Within HSE06, as a correction to r2SCAN+rVV10, a (110) slab of Cs7SbTe2 (Cmc21) is found to have an ionization energy of the lowest-energy surface (HSE06) of 1.74 eV and a depth of the HSE06 conduction band minimum below the vacuum level of 1.27 eV.